{"compound": "calcium titanate", "space_group": "R-3, No. 148", "method": "HSE06", "net magnetization [Bohr magnetons per atom]": 0.0}
{"compound": "GdNi", "space_group": "Cmcm", "method": "r²SCAN", "bulk elastic modulus [GPa]": 75}
{"compound": "Cd2OS", "space_group": "I-42d, No. 122", "method": "r²SCAN", "computed minimum direct band gap [eV]": 0.65}
{"compound": "calcium iridate", "space_group": "Pnma, No. 62", "system": "(100) facet, slab: large", "method": "r²SCAN", "r²SCAN adsorption energy of H [eV]": -1.28, "CH3 adsorption energy using the regularized-restored SCAN (r²SCAN) functional [eV]": -0.04, "r2SCAN adsorption energy of H relative to that of CH3 [eV]": -1.24}
{"compound": "PSc4Se3", "space_group": "Cmmm, No. 65", "system": "(201) facet", "method": "r²SCAN", "work function φ [eV]": 3.1}
{"compound": "Ca2(C2O4)Cl2·2H2O", "space_group": "C2/m, No. 12", "method": "r²SCAN", "ρ_calc [g/cm³]": 2.43, "energy relative to the most stable decomposition products [meV per atom]": 2, "cohesive energy per atom [eV per atom]": 4.83}
{"compound": "santarosaite (copper metaborate)", "method": "r²SCAN+U", "enthalpy of formation [eV per atom]": -2.2}
{"compound": "B3O6Sb", "space_group": "C2, No. 5", "system": "(20-1) facet", "method": "DD-RSH-CAM, as a correction to r²SCAN", "electron affinity χ calculated with DD-RSH-CAM [eV]": 2.29, "DD-RSH-CAM ionization potential of the most stable surface [eV]": 9.31}